Calculated properties

Within r2SCAN+rVV10, hydroxylated monoclinic HfO2(-111), with 2.3 terminal OH and 2.3 bridging OH per nm², after adsorbing 4.6 HCl per nm² (1.31 nm² cell) (remark: from a provisional projection) is found to have a mean Cl-Hf ICOHP (added Cl bonded to 1 Hf) of -3.83 eV and a mean Cl-Hf bond order ICOBI (added Cl bonded to 1 Hf) of 0.59.